First-principles data

PbI2 [Cccm], carriers: holes; HSE; minimum effective mass of holes over all directions at the HSE06 level: 0.25 m_0; HSE06-calculated hole mass m_h along the highest-mass direction: 4.23 m_0; assured hole density-of-states effective mass (HSE06): 0.58 m_0; valence-band N_v*K* at the HSE06 level: 2.4; assured valence-band Fermi surface complexity factor N_v*K* from HSE06: 1.6; minimum vertical separation between the two highest valence bands near the VBM (HSE06): 0.24 eV
CaMgSe2 [R-3m, #166], carriers: holes; HSE; minimum effective mass of holes over all directions at the HSE06 level: 0.41 m_0; HSE06-calculated hole mass m_h along the highest-mass direction: 1.04 m_0; assured hole density-of-states effective mass (HSE06): 0.66 m_0; valence-band N_v*K* at the HSE06 level: 0.9; assured valence-band Fermi surface complexity factor N_v*K* from HSE06: 0.9; minimum vertical separation between the two highest valence bands near the VBM (HSE06): 0.01 eV
AgCuMgSiTe3Se [Pc, #7], carriers: holes; HSE; minimum effective mass of holes over all directions at the HSE06 level: 0.28 m_0; HSE06-calculated hole mass m_h along the highest-mass direction: 1.07 m_0; assured hole density-of-states effective mass (HSE06): 0.48 m_0; valence-band N_v*K* at the HSE06 level: 1.0; assured valence-band Fermi surface complexity factor N_v*K* from HSE06: 1.0; minimum vertical separation between the two highest valence bands near the VBM (HSE06): 0.08 eV
CdZn4Be3Se8 [Cmm2, #35], carriers: holes; HSE; minimum effective mass of holes over all directions at the HSE06 level: 0.53 m_0; HSE06-calculated hole mass m_h along the highest-mass direction: 0.82 m_0; assured hole density-of-states effective mass (HSE06): 0.52 m_0; valence-band N_v*K* at the HSE06 level: 0.8; assured valence-band Fermi surface complexity factor N_v*K* from HSE06: 0.8; minimum vertical separation between the two highest valence bands near the VBM (HSE06): 0.10 eV
MgCd2Se3 [Cmc21], carriers: holes; HSE; minimum effective mass of holes over all directions at the HSE06 level: 1.04 m_0; HSE06-calculated hole mass m_h along the highest-mass direction: 1.14 m_0; assured hole density-of-states effective mass (HSE06): 1.19 m_0; valence-band N_v*K* at the HSE06 level: 1.1; assured valence-band Fermi surface complexity factor N_v*K* from HSE06: 1.1; minimum vertical separation between the two highest valence bands near the VBM (HSE06): 0.02 eV
RaAgAuGeS4 [C2, #5], carriers: holes; HSE; minimum effective mass of holes over all directions at the HSE06 level: 0.35 m_0; HSE06-calculated hole mass m_h along the highest-mass direction: 0.76 m_0; assured hole density-of-states effective mass (HSE06): 0.51 m_0; valence-band N_v*K* at the HSE06 level: 1.1; assured valence-band Fermi surface complexity factor N_v*K* from HSE06: 1.1; minimum vertical separation between the two highest valence bands near the VBM (HSE06): 1.36 eV
ZnGa2P2S [Pmn2_1, #31], carriers: holes; HSE; minimum effective mass of holes over all directions at the HSE06 level: 0.15 m_0; HSE06 density-of-states hole mass m_dh: 0.95 m_0; assured hole density-of-states effective mass (HSE06): 0.95 m_0; valence-band N_v*K* at the HSE06 level: 4.6; assured valence-band Fermi surface complexity factor N_v*K* from HSE06: 4.6; minimum vertical separation between the two highest valence bands near the VBM (HSE06): 0.15 eV
Ag3SiH2I3 [P21/m], carriers: holes; HSE; minimum effective mass of holes over all directions at the HSE06 level: 0.38 m_0; HSE06-calculated hole mass m_h along the highest-mass direction: 2.18 m_0; assured hole density-of-states effective mass (HSE06): 0.98 m_0; valence-band N_v*K* at the HSE06 level: 1.3; assured valence-band Fermi surface complexity factor N_v*K* from HSE06: 1.3; minimum vertical separation between the two highest valence bands near the VBM (HSE06): 0.24 eV
Cu2MgGeSe4 [I-4, #82], carriers: holes; HSE; minimum effective mass of holes over all directions at the HSE06 level: 0.79 m_0; HSE06-calculated hole mass m_h along the highest-mass direction: 0.90 m_0; assured hole density-of-states effective mass (HSE06): 1.00 m_0; valence-band N_v*K* at the HSE06 level: 1.2; assured valence-band Fermi surface complexity factor N_v*K* from HSE06: 1.2; minimum vertical separation between the two highest valence bands near the VBM (HSE06): 0.02 eV
ordered Mg0.25Cd0.25Zn0.5BeTe2 [P1, #1]; HSE; minimum effective mass of holes over all directions at the HSE06 level: 0.36 m_0; HSE06-calculated hole mass m_h along the highest-mass direction: 0.98 m_0; assured hole density-of-states effective mass (HSE06): 0.47 m_0
Ga3PSe3 [C222_1, #20], carriers: holes; HSE; minimum effective mass of holes over all directions at the HSE06 level: 0.55 m_0; HSE06-calculated hole mass m_h along the highest-mass direction: 0.83 m_0; assured hole density-of-states effective mass (HSE06): 0.56 m_0; valence-band N_v*K* at the HSE06 level: 0.8; assured valence-band Fermi surface complexity factor N_v*K* from HSE06: 0.8; minimum vertical separation between the two highest valence bands near the VBM (HSE06): 0.11 eV
Mg2ZnBeTe4 [Pc], carriers: holes; HSE; minimum effective mass of holes over all directions at the HSE06 level: 0.55 m_0; HSE06-calculated hole mass m_h along the highest-mass direction: 1.05 m_0; assured hole density-of-states effective mass (HSE06): 0.65 m_0; valence-band N_v*K* at the HSE06 level: 0.9; assured valence-band Fermi surface complexity factor N_v*K* from HSE06: 0.9; minimum vertical separation between the two highest valence bands near the VBM (HSE06): 0.03 eV
MgZnBe3Se3S2 [Cmc2_1, #36], carriers: holes; HSE; minimum effective mass of holes over all directions at the HSE06 level: 0.26 m_0; assured hole density-of-states effective mass (HSE06): 1.21 m_0; valence-band N_v*K* at the HSE06 level: 2.6; assured valence-band Fermi surface complexity factor N_v*K* from HSE06: 2.6; minimum vertical separation between the two highest valence bands near the VBM (HSE06): 0.41 eV
ordered Mg3As1.5P0.5 [Ia-3, #206], carriers: holes; HSE; minimum effective mass of holes over all directions at the HSE06 level: 1.29 m_0; HSE06-calculated hole mass m_h along the highest-mass direction: 1.29 m_0; assured hole density-of-states effective mass (HSE06): 1.90 m_0; valence-band N_v*K* at the HSE06 level: 1.8; assured valence-band Fermi surface complexity factor N_v*K* from HSE06: 1.8; minimum vertical separation between the two highest valence bands near the VBM (HSE06): 0.00 eV
AlSi3C3N [Pmn2_1, #31], carriers: holes; HSE; minimum effective mass of holes over all directions at the HSE06 level: 0.33 m_0; assured hole density-of-states effective mass (HSE06): 1.01 m_0; valence-band N_v*K* at the HSE06 level: 1.8; assured valence-band Fermi surface complexity factor N_v*K* from HSE06: 1.8; minimum vertical separation between the two highest valence bands near the VBM (HSE06): 0.03 eV
Cu2MgSiTe4 [Pc], carriers: holes; HSE; minimum effective mass of holes over all directions at the HSE06 level: 0.28 m_0; HSE06-calculated hole mass m_h along the highest-mass direction: 0.99 m_0; assured hole density-of-states effective mass (HSE06): 0.44 m_0; valence-band N_v*K* at the HSE06 level: 0.9; assured valence-band Fermi surface complexity factor N_v*K* from HSE06: 0.9; minimum vertical separation between the two highest valence bands near the VBM (HSE06): 0.07 eV
Ca3Pb4Se7 [R3, #146], carriers: holes; HSE; minimum effective mass of holes over all directions at the HSE06 level: 0.40 m_0; HSE06-calculated hole mass m_h along the highest-mass direction: 0.49 m_0; assured hole density-of-states effective mass (HSE06): 0.59 m_0; valence-band N_v*K* at the HSE06 level: 2.8; assured valence-band Fermi surface complexity factor N_v*K* from HSE06: 1.2; minimum vertical separation between the two highest valence bands near the VBM (HSE06): 0.22 eV
ordered In0.5Al0.5Se [C2/c, #15], carriers: holes; HSE; minimum effective mass of holes over all directions at the HSE06 level: 0.21 m_0; HSE06-calculated hole mass m_h along the highest-mass direction: 0.96 m_0; assured hole density-of-states effective mass (HSE06): 0.52 m_0; valence-band N_v*K* at the HSE06 level: 1.4; assured valence-band Fermi surface complexity factor N_v*K* from HSE06: 1.4; minimum vertical separation between the two highest valence bands near the VBM (HSE06): 0.56 eV
AgAl3AsPS2 [Pmc2_1, #26], carriers: holes; HSE; minimum effective mass of holes over all directions at the HSE06 level: 0.20 m_0; HSE06-calculated hole mass m_h along the highest-mass direction: 13.55 m_0; assured hole density-of-states effective mass (HSE06): 0.97 m_0; valence-band N_v*K* at the HSE06 level: 2.6; assured valence-band Fermi surface complexity factor N_v*K* from HSE06: 2.6; minimum vertical separation between the two highest valence bands near the VBM (HSE06): 0.25 eV